DFT results

Zr3GeO(100) surface [Cmcm, orthorhombic] (7.0 Å film) was studied in HSE, where its work function Φ equals 3.0 eV. Within GGA-PBEsol, Ti3Ni3PtBi4 [Cm, monoclinic] is found to have a volume of 20 Å^3/atom.